| Formula | System | Functional | Remark | Result |
|---|---|---|---|---|
| reaction Ni(CH2CHCH2)(Cp)* → Ni(CH2CHCH2)* + (Cp)* on Ni/Si-terminated NiSi(111) precovered with 5.2 Cl per nm² | cell cross-section 1.16 nm^2 | rev-vdW-DF2 | the saddle has no imaginary mode on a rigid slab; the layer rearranges into a higher form than its reference, and a lower one may exist; the search may have missed a lower arrangement of the layer; DFT didn't follow the whole path | stretched Ni-C bond length in the TS geometry (bond breaking) 2.42 Å; net Bader charge of the adsorbate at the transition state -0.68 e; E_ZPE(TS) − E_ZPE(IS) -0.04 eV |
| reaction Ni(CH2CHCH2)(Cp)* → Ni(CH2CHCH2)* + (Cp)* on Ni-terminated δ-Ni2Si(100) (axes b < a < c) precovered with 2.9 N(CH3)2 per nm² | cell cross-section 1.05 nm^2 | rev-vdW-DF2 | the barrier may be too high, as the path starts above the reactants' lowest state; the layer rearranges into a higher form than its reference, and a lower one may exist | stretched Ni-C bond length in the TS geometry (bond breaking) 2.99 Å; magnitude of the imaginary vibrational wavenumber at the saddle point, slab kept rigid 75 1/cm; net Bader charge of the adsorbate at the transition state -0.74 e; E_ZPE(TS) − E_ZPE(IS) 0.00 eV |